{"compound": "Nb3W5", "space_group": "C2", "method": "DFT-PBEsol", "calculated energy gap [eV]": 0.00}
{"compound": "Ti5HfCN5", "space_group": "P3m1", "method": "DFT (LDA)", "calculated energy gap [eV]": 0.00}
{"compound": "cobalt monosilicide", "space_group": "Immm", "method": "AM05", "calculated energy gap [eV]": 0.00}
{"compound": "ZrPd2P2", "space_group": "P-3m1", "method": "HSEsol", "calculated energy gap [eV]": 0.00}